First-principles data

CoAu5In4 (Cm), (010) surface, 6.6 Å film by PBEsol (remark: doubtful) => average DOS within approximately ±0.2 eV of the Fermi level 0.601 states/eV per atom, spin polarisation near the Fermi level -20.83 %, maximum local spin moment 1.318 Bohr magnetons